cubic Hf4GaO8 (F-43m) by DFT (LDA) (remark: doubtful: it includes the strain energy of another functional's geometry) → E_form -3.23 eV atom⁻¹
trigonal Ru3Cu2Co7 (P3m1) by PET-OMat-S (machine-learned potential) → E_form 0.14 eV atom⁻¹
monoclinic ZrTiAs2Se2 (C2/c) by MS-B86bl (remark: doubtful: it includes the strain energy of another functional's geometry) → E_form -0.99 eV atom⁻¹
monoclinic Ga2Sc2Se3Te3 (P2/m) by r²SCAN+D3(BJ) → E_form -1.04 eV atom⁻¹
rhombohedral Pb4STe3 (R-3m), R3m order with 12% unlike pairs by DFT-r2SCAN → E_form -0.54 eV atom⁻¹
CoPtNiSi6 (P3m1) by vdW-DF-cx (remark: doubtful: it includes the strain energy of another functional's geometry) → E_form -0.42 eV atom⁻¹
hexagonal InGaO3 (P63/mmc) by LAK (remark: doubtful: it includes the strain energy of another functional's geometry) → E_form -2.12 eV atom⁻¹
rhombohedral Hf2Al2NbN5 (R-3m) by DFT-PBEsol → E_form -1.43 eV atom⁻¹
rhombohedral Hg4SnSe2Te3 (R3m) by rSCAN (remark: doubtful: it includes the strain energy of another functional's geometry) → E_form -0.13 eV atom⁻¹
orthorhombic Mg2Pb2S3Se (Cmm2) by DFT-PBEsol → E_form -0.78 eV atom⁻¹
rhombohedral InTlF6 (R-3) by optB88-vdW (remark: doubtful: it includes the strain energy of another functional's geometry) → E_form -2.24 eV atom⁻¹
tetragonal Zr8Pt (I4/mmm) by DFT-r2SCAN → E_form -0.18 eV atom⁻¹
orthorhombic YCo2B2 (Fddd) by DFT-PBEsol → E_form -0.57 eV atom⁻¹
cubic PtBiS (P213) by DFT-PBEsol → E_form -0.36 eV atom⁻¹
orthorhombic Zr4Ti2VBi (Amm2) by DFT-HSE06 → E_form 0.00 eV atom⁻¹
monoclinic Sb2Ga2S5Se (C2) by DFT-PBEsol → E_form -0.37 eV atom⁻¹
monoclinic Li2TaO3 (C2/c) by DFT-r2SCAN → E_form -2.58 eV atom⁻¹
monoclinic TiGeO4 (Cm) by MACE-MPA-0 (machine-learned potential) → E_form -2.44 eV atom⁻¹
trigonal Cd2Hg2SSe3 (P3m1) by DFT-PBEsol → E_form -0.37 eV atom⁻¹
trigonal Sc2O (P-3m1) by r²SCAN+rVV10 (remark: doubtful: it includes the strain energy of another functional's geometry) → E_form -2.17 eV atom⁻¹
tetragonal Sr2IrCoSi2 (P-4m2) by DFT-r2SCAN → E_form -0.64 eV atom⁻¹
C12H18Cd2Cl4N6S2 (P-1) by rVV10 → E_form -0.28 eV atom⁻¹
VAs (I41md) by DFT-r2SCAN → E_form -0.54 eV atom⁻¹
trigonal In2Ga3Al3As8 (P3m1), P3m1 order with 0% unlike pairs by DFT-r2SCAN → E_form -0.48 eV atom⁻¹
PuGa (P4/mmm) by DFT (LDA) (remark: not the ground state) → E_form -0.44 eV atom⁻¹
tetragonal BaAg2AlSe4 (I-42m) by DFT-r2SCAN → E_form -1.01 eV atom⁻¹
monoclinic Nb2GaCl6 (C2/m) by N12 (remark: doubtful: it includes the strain energy of another functional's geometry) → E_form -1.06 eV atom⁻¹
BaBi2Sc2Se7 (R32) by DFT-PBEsol → E_form -0.92 eV atom⁻¹
C8H18N2S4 (C2/m) by optB88-vdW (remark: doubtful: it includes the strain energy of another functional's geometry) → E_form -0.15 eV atom⁻¹
Ni5Co2Sn (I4/mmm) by vdW-DF-cx (remark: doubtful: it includes the strain energy of another functional's geometry) → E_form -0.03 eV atom⁻¹
trigonal Nb3TeS5 (P31m) by HSE06+D3(BJ) (remark: doubtful: it includes the strain energy of another functional's geometry) → E_form -1.06 eV atom⁻¹
rhombohedral ScAuSe2 (R-3m) by r²SCAN+SOC (remark: doubtful: it includes the strain energy of another functional's geometry) → E_form -0.95 eV atom⁻¹